Simulation summary

| Compound | Space group | Functional | Energy of mixing ΔE_mix (reference states: Ti₂V₃Fe and Ti₂Nb₃Fe, both in space group R3̄m) [meV per atom] |
|---|---|---|---|
| Ti2Nb2VFe | C2/m | RPA@r²SCAN | 17.80 |